Calculated properties

| Formula | Symmetry | Method | Volume [Å³/atom] |
|---|---|---|---|
| ScNi4Cu | F-43m, cubic | LDA | 11.7 |